DFT results

Calculations on near-interfacial H_i defect in an a-Y2O3/a-SiO2 stack (3.8 Å from interface 1 in a-Y2O3, bonded to 1 O for q = +2 and to 3 Y for q = -1) with HISS (remark: one site in one model; a metastable level in HSE06; includes a wider rearrangement of the stack; the H stays a proton, with its electrons on the stack's own atoms; not converged with the cell's size; the same calculation in HSE06 missed its lab check) yield a transition level above valence band of amorphous Y2O3 (+1/0) of 4.65 eV.